DFT results

We ran r2SCAN meta-GGA on NaBi2TaO6 (R3) (-1.5% biaxial strain in the (10-10) plane) and found that its E_strain is 1.481 meV atom⁻¹ and its average in-plane stress (tensile positive) is -1.145 GPa.

When NbAg3Au (Cm) is calculated with PET-OMat-S (machine-learned potential), the Voigt–Reuss–Hill shear modulus is 30.58 GPa, the E_Hill is 84.55 GPa, the maximum zone-centre vibrational frequency of the computational cell is 170.6 1/cm, the alloy formation enthalpy from the I4/m parent compounds NbAu4 and NbAg4 is -32.49 meV atom⁻¹, the ν_VRH is 0.382 and the polycrystalline longitudinal sound velocity is 3.740 km s⁻¹.

When Tl2PtF6 (Fm-3m) is calculated with HSE12s, the computed energy band gap is 4.6 eV.

We ran r2SCAN meta-GGA on Lu2N (P-3m1) and found that its DOS near EF (about ±0.2 eV) is 0.863 states/eV per atom, its average band velocity magnitude at EF is 2.865 10⁵ m/s, its polarization-averaged intraband plasma energy is 3.449 eV, its ab-plane unscreened plasma frequency is 3.578 eV, its intraband plasma frequency ωp (E ∥ c) is 3.175 eV and its ρ × λ (directional average) is 13.89 10⁻¹⁶ Ω m².

We ran DFT-LDA on CaIn2Sn2 (P-3m1) and found that its DOS near EF (about ±0.2 eV) is 0.275 states/eV per atom.

We ran r2SCAN meta-GGA on Ni5CuAl4 (P4/mmm) and found that its ρab (phonon-limited, 300 K) is 5.823 μΩ-cm, its phonon-limited electrical resistivity ρc at 300 K is 8.649 μΩ-cm, its λe-ph is 0.205 and its electron mean free path at 300 K is 17.84 nm.

We ran r2SCAN meta-GGA on FrAuSe (Cmcm) and found that its static dielectric constant κ is 8.

We ran DFT-LDA on Pb2ZnSSe2 (Imm2) and found that its computed energy band gap is 0.8 eV.

When MgCdZnTe2Se (C2) is calculated with r2SCAN+SOC, the hole eff. mass (directional harmonic avg.) is 0.305 m_0 and the alloy formation enthalpy from the Imm2 parent compounds MgCdZnSe3 and MgCdZnTe3 is 18.44 meV atom⁻¹.

We ran r2SCAN+D3(BJ) on CuGaSiSe4 (I-4) and found that its electron effective mass is 0.22 m_0.

We ran HSE06 hybrid DFT on hexagonal ZrRuP (remark: doubtful: the average over energy may be far from the value at the Fermi level itself, and can even change the other way) and found that its DOS near EF (about ±0.2 eV) is 0.464 states/eV per atom.

We ran AM05+U on Na2HfO3 (C2/c) and found that its electron effective mass is 0.51 m_0.

We ran SCAN+rVV10 on K4SiGeSb4 (I222) and found that its volume is 36 Å³/atom.

When ZnSnSSe (R-3m) is calculated with DFT (PBEsol), the volume is 21 Å³/atom.

We ran B3PW91 on B2NP (I-42d) (-1.2% biaxial strain in the (001) plane) and found that its computed direct band gap is 3.939 eV.

We ran r2SCAN meta-GGA on TiMo5Al2C4 (P3m1) and found that its volume is 12 Å³/atom.

When Ba2AgSb (Fm-3m) is calculated with PET-MAD-S 1.6 (machine-learned potential), the volume is 36 Å³/atom.

When CrIn2SbO8 (Cmmm) is calculated with r2SCAN meta-GGA, the volume is 12 Å³/atom.

When BaPdAgGa (R3m) is calculated with DFT (PBEsol), the C13 is 31.19 GPa, the C33 is 71.28 GPa, the C44 is 13.12 GPa, the polarization-averaged intraband plasma energy is 5.033 eV, the ab-plane unscreened plasma frequency is 5.919 eV and the intraband plasma frequency ωp (E ∥ c) is 2.434 eV.

When NaLi2Ac3Sb3H3 (R3) is calculated with DFT (PBEsol), the polycrystalline longitudinal sound velocity is 3.905 km s⁻¹, the polycrystalline transverse sound velocity is 2.356 km s⁻¹ and the θD^el is 280.7 K.

We ran r2SCAN meta-GGA on CaLa2HfO6 (R3) and found that its C33 is 127.0 GPa, its C44 is 59.07 GPa, its ν_VRH is 0.280, its polycrystalline longitudinal sound velocity is 5.411 km s⁻¹, its polycrystalline transverse sound velocity is 2.992 km s⁻¹ and its θD^el is 403.9 K.

When ordered CuSn0.5Si0.5S2 (I-42m) is calculated with DFT (PBEsol), the E_form is -0.4 eV/atom.

When Li2YScI8 (C2/m) is calculated with HSE06+D3, the volume is 37 Å³/atom.

When ordered Ba0.5Ca0.5Si2 (P-3m1) is calculated with PET-OMat-S (machine-learned potential), the softest optical mode frequency at q = 0 (negative if unstable) is 100.8 1/cm.

When Zr2Pt3In2 (R-3m) is calculated with r2SCAN meta-GGA, the DOS near EF (about ±0.2 eV) is 0.531 states/eV per atom.

When CaZrPd2 (P4/mmm) is calculated with DFT (PBEsol), the Voigt–Reuss–Hill shear modulus is 32.77 GPa, the E_Hill is 87.14 GPa, the C11 is 130.4 GPa, the C12 is 80.45 GPa, the C13 is 54.62 GPa and the C33 is 130.4 GPa.

We ran DFT (PBEsol) on AlSc2In (P4/mmm) and found that its DOS near EF (about ±0.2 eV) is 0.902 states/eV per atom, its average band velocity magnitude at EF is 2.871 10⁵ m/s, its ν_VRH is 0.263, its polycrystalline longitudinal sound velocity is 5.348 km s⁻¹, its polycrystalline transverse sound velocity is 3.032 km s⁻¹ and its θD^el is 368.1 K.

When BeAg2GeS4 (I-4) (+1.12% shear strain between [110] and [001]) is calculated with DFT (PBEsol), the static dielectric constant κ is 10.

When Fr2K2OBr2 (I4/mmm) (fixed Fr2K2OI2 cell) is calculated with r2SCAN+D3(BJ)-ATM, the static dielectric constant κ is 8.

When TiPtCuAl (F-43m) is calculated with DFT (PBEsol), the volume is 14 Å³/atom.

When RuPt2Zn (P4/mmm) is calculated with HSE12s, the softest optical mode frequency at q = 0 (negative if unstable) is 101.0 1/cm.

When NaIrS2 (R3m) is calculated with r2SCAN meta-GGA (remark: without LO-TO splitting), the top zone-centre optical mode is 347 1/cm.